{"formula": "(20-21)-oriented TaTiHfC2N surface", "sg": "P63mc, no. 186", "xc": "r2SCAN", "surface energy [J/m²]": 2.63}
{"formula": "CuGaAl2S5", "sg": "C2", "xc": "HSE06", "calculated band gap [eV]": 2.98}